Al2GaO6Sc (space group R3, #146), R3 configuration, 100% heteroatomic pairs
functional: PBEsol
lattice parameter along the a axis: 4.979 Å
lattice parameter c: 13.24 Å
crystal density: 4.637 g/cm^3
average nearest-neighbor distance: 1.899 Å

CuLaOS (space group P4/nmm, #129), under biaxial strain of +1.5% in the (110) plane
functional: PBE
lattice parameter along the a axis: 4.003 Å
lattice parameter c: 8.683 Å
crystal density: 5.983 g/cm^3
average nearest-neighbor distance: 2.402 Å
minimum first-shell distance around Cu: 2.432 Å
longest Cu bond length in the first coordination shell: 2.432 Å
lab value: unstrained CuLaOS (P4/nmm): a = 3.999, c = 8.53 Å (X-ray diffraction), density = 6.14 g/cm³ (measured density)

Fe3PtNi2 (space group C2/m)
functional: PBE
lattice parameter along the a axis: 8.217 Å
b lattice parameter: 3.642 Å
lattice parameter c: 5.188 Å
crystal density: 10.86 g/cm^3
average nearest-neighbor distance: 2.528 Å
interaxial angle β in the conventional cell: 109.0 degrees

BiGeScTe4 (space group I-4m2, #119), uniaxially strained by +2% along [001]
functional: r2SCAN
lattice parameter along the a axis: 6.068 Å
lattice parameter c: 12.30 Å
crystal density: 6.134 g/cm^3
average nearest-neighbor distance: 2.968 Å
minimum first-shell distance around Sc: 2.927 Å
longest Sc bond length in the first coordination shell: 3.036 Å

Ge5Mn3O14Rb2 (space group P1, #1)
functional: PBE+U
lattice parameter along the a axis: 6.341 Å
b lattice parameter: 7.347 Å
lattice parameter c: 8.155 Å

O4TaY (space group P-4m2, #115), at 2.5 gigapascals
functional: PBEsol
lattice parameter along the a axis: 3.544 Å
lattice parameter c: 5.301 Å
crystal density: 8.324 g/cm^3
average nearest-neighbor distance: 2.096 Å
lab value: O4TaY (phase not stated) at ambient pressure: density = 7.5 g/cm³ (Nb-activated phosphor)

Cd2MnO3 (space group Immm)
functional: PBE+U
lattice parameter along the a axis: 3.299 Å
b lattice parameter: 4.722 Å
lattice parameter c: 9.969 Å

Co3Ir (space group Pm-3m, #221)
functional: PBE
lattice parameter along the a axis: 3.625 Å
crystal density: 12.86 g/cm^3
average nearest-neighbor distance: 2.564 Å